compound	space group	system	functional	remark	result
monoclinic SrCF(010) surface	No. 12	film thickness 10.2 Å	DFT-PBEsol	-	surface energy σ 0.66 J/m^2
monoclinic MgAg8In2(100) surface	No. 12	film thickness 7.2 Å	vdW-DF-C09	doubtful: it includes the strain energy of another functional's geometry	surface energy σ 1.20 J/m^2
tetragonal Mg2TiPd9	No. 123	neutral Ti-on-Pd antisite (site 1 of 4), 48-site supercell, all Δμ = 0 relative to the elemental phases	DFT-r2SCAN	doubtful	formation energy E_f -0.78 eV
monoclinic Ca3Ni6Cu2Al	No. 12	-	BEEF-vdW	-	density of electronic states g(E) within roughly 0.4 eV on either side of the Fermi level 0.630 states/eV per atom
rhombohedral CoCu(10-11) surface	No. 166	film thickness 8.5 Å	DFT-r2SCAN	-	work function 4.76 eV
rhombohedral PtCoO2	No. 166	Zn replacing Co, site fraction 1/7	DFT-HSE06	-	ΔE_sub 0.91 eV
cubic Ti6PdIn	No. 200	Co replacing Pd, site fraction 1/4	r²SCAN-L	-	density of electronic states g(E) within roughly 0.4 eV on either side of the Fermi level 1.311 states/eV per atom
orthorhombic CoNi3Al4	No. 47	Ag replacing Ni (site 1 of 2), dopant: Ag, 8.33%	DFT-PBEsol	-	density of electronic states g(E) within roughly 0.4 eV on either side of the Fermi level 0.487 states/eV per atom; degree of spin polarisation around E_F 0.07 %; net magnetic moment of the simulation cell (spin only) 0.665 μB; largest atomic spin magnetic moment 0.170 μB